Calculated properties

IrPtRh2 (R-3m)
functional: PET-OMat-S (machine-learned potential)
volume: 15 Å³ per atom